Fe5Ga (Cmmm, No. 65); PBEsol+DMFT; long-time d-shell moment in the paramagnet (maximum over sites) 2.221 μB; maximum instantaneous local moment of a d shell 2.560 μB
HfPd2In (P4/mmm, No. 123), -1.5% uniaxial strain along [100]; PBEsol+DMFT; long-time d-shell moment in the paramagnet (maximum over sites) 0.015 μB; maximum instantaneous local moment of a d shell 0.776 μB; mass enhancement factor 1.011
Mg3MnO4 (Pmmm, No. 47); PBEsol+DMFT; long-time d-shell moment in the paramagnet (maximum over sites) 4.828 μB; maximum instantaneous local moment of a d shell 4.845 μB
BaCu3O4 (Cmmm, No. 65), +1.5% uniaxial strain along [001]; PBEsol+DMFT; long-time d-shell moment in the paramagnet (maximum over sites) 0.456 μB; maximum instantaneous local moment of a d shell 0.910 μB; mass enhancement factor 3.131
Mg3MoN3 (Cmcm); PBEsol+DMFT; long-time d-shell moment in the paramagnet (maximum over sites) 0.105 μB; maximum instantaneous local moment of a d shell 1.686 μB; mass enhancement factor 1.105
corundum-type V2O3 (R-3c), +3% uniaxial strain along [11-20]; PBEsol+DMFT; long-time d-shell moment in the paramagnet (maximum over sites) 1.675 μB; maximum instantaneous local moment of a d shell 2.074 μB; mass enhancement factor 5.008
RuCo2GeSi2 (Amm2, No. 38), +1% uniaxial strain along [001]; PBEsol+DMFT; long-time d-shell moment in the paramagnet (maximum over sites) 0.320 μB; maximum instantaneous local moment of a d shell 1.398 μB; mass enhancement factor 1.448
Co3PtNi2 (P2/m, No. 10); PBEsol+DMFT; long-time d-shell moment in the paramagnet (maximum over sites) 1.222 μB; maximum instantaneous local moment of a d shell 1.754 μB; mass enhancement factor 2.776
Sn2NbTe4 (C2/m, No. 12); PBEsol+DMFT; long-time d-shell moment in the paramagnet (maximum over sites) 0.521 μB; maximum instantaneous local moment of a d shell 1.860 μB; mass enhancement factor 1.312
Y2ReRu2 (Immm); PBEsol+DMFT; long-time d-shell moment in the paramagnet (maximum over sites) 0.071 μB; maximum instantaneous local moment of a d shell 1.527 μB; mass enhancement factor 1.079
Os4FeGa5 (P4/mmm, No. 123); PBEsol+DMFT; long-time d-shell moment in the paramagnet (maximum over sites) 0.898 μB; maximum instantaneous local moment of a d shell 1.919 μB; mass enhancement factor 1.399
Pb3TaTi2O9 (P-3m1, No. 164); PBEsol+DMFT; long-time d-shell moment in the paramagnet (maximum over sites) 0.189 μB; maximum instantaneous local moment of a d shell 1.248 μB; mass enhancement factor 1.313
Nb9Ir (C2/m, No. 12); PBEsol+DMFT; long-time d-shell moment in the paramagnet (maximum over sites) 0.100 μB; maximum instantaneous local moment of a d shell 1.729 μB; mass enhancement factor 1.097
TiWAl10 (P312); PBEsol+DMFT; long-time d-shell moment in the paramagnet (maximum over sites) 0.407 μB; maximum instantaneous local moment of a d shell 1.694 μB; mass enhancement factor 1.173
molybdenum, -1.2% uniaxial strain along [001]; PBEsol+DMFT; long-time d-shell moment in the paramagnet (maximum over sites) 0.000 μB; maximum instantaneous local moment of a d shell 1.748 μB; mass enhancement factor 1.103
NbNi2Si (Fm-3m, No. 225); PBEsol+DMFT; long-time d-shell moment in the paramagnet (maximum over sites) 0.110 μB; maximum instantaneous local moment of a d shell 1.702 μB; mass enhancement factor 1.178
VFe2C (Pna2_1, No. 33), -1.5% uniaxial strain along [100]; PBEsol+DMFT; long-time d-shell moment in the paramagnet (maximum over sites) 0.426 μB; maximum instantaneous local moment of a d shell 1.812 μB; mass enhancement factor 1.492
Co3Ag2Cu2 (C2/m, No. 12); PBEsol+DMFT; long-time d-shell moment in the paramagnet (maximum over sites) 0.928 μB; maximum instantaneous local moment of a d shell 1.634 μB; mass enhancement factor 2.534
Ti3S (P6_322, No. 182); PBEsol+DMFT; long-time d-shell moment in the paramagnet (maximum over sites) 0.136 μB; maximum instantaneous local moment of a d shell 1.670 μB
Mn2Pt2Ni7 (C2/m, No. 12); PBEsol+DMFT; long-time d-shell moment in the paramagnet (maximum over sites) 3.397 μB; maximum instantaneous local moment of a d shell 3.590 μB
La2Ir3RhGe4 (P-4m2, No. 115), at 20 GPa; PBEsol+DMFT; long-time d-shell moment in the paramagnet (maximum over sites) 0.000 μB; maximum instantaneous local moment of a d shell 1.175 μB; mass enhancement factor 1.008
PtRhCo8 (P4/m, No. 83), +3% biaxial strain in the (001) plane; PBEsol+DMFT; long-time d-shell moment in the paramagnet (maximum over sites) 1.049 μB; maximum instantaneous local moment of a d shell 1.721 μB; mass enhancement factor 2.838
Cr3Si-type Mo3Pt; PBEsol+DMFT; long-time d-shell moment in the paramagnet (maximum over sites) 0.134 μB; maximum instantaneous local moment of a d shell 1.779 μB; mass enhancement factor 1.121
Hf2ZrVN4 (Pmmm), at 3 GPa; PBEsol+DMFT; long-time d-shell moment in the paramagnet (maximum over sites) 2.142 μB; maximum instantaneous local moment of a d shell 2.528 μB